DFT results

- Mo in Im-3m, under uniaxial compression along [111], all other stress components relaxed: r2SCAN (remark: past the first instability in r2SCAN) true compressive stress at 12% compression 58.3 GPa, true compressive stress at 14% compression 73.8 GPa, true compressive stress at 16% compression 90.3 GPa, true compressive stress at 18% compression 108.5 GPa, true compressive stress at 20% compression 131.4 GPa, true compressive stress at 22% compression 162.3 GPa
- Ta in Im-3m, under uniaxial compression along [111], all other stress components relaxed: r2SCAN true compressive stress at 0.8% compression 1.54 GPa, true compressive stress at 2% compression 3.86 GPa, true compressive stress at 4% compression 7.30 GPa, true compressive stress at 6% compression 10.1 GPa, true compressive stress at 8% compression 15.4 GPa
- C in Fd-3m, under uniaxial compression along [100], all other stress components relaxed: PBEsol true compressive stress at 0.8% compression 8.35 GPa, true compressive stress at 2% compression 21.0 GPa, true compressive stress at 4% compression 42.4 GPa, true compressive stress at 6% compression 63.9 GPa, true compressive stress at 8% compression 85.4 GPa, true compressive stress at 10% compression 106.8 GPa
- WSi<sub>2</sub> in I4/mmm, C11b-type, [110] compression, transverse and shear stresses relaxed: r2SCAN true compressive stress at 0.8% compression 3.99 GPa, true compressive stress at 2% compression 10.3 GPa, true compressive stress at 4% compression 21.8 GPa, true compressive stress at 6% compression 34.5 GPa, true compressive stress at 8% compression 48.1 GPa, true compressive stress at 10% compression 62.3 GPa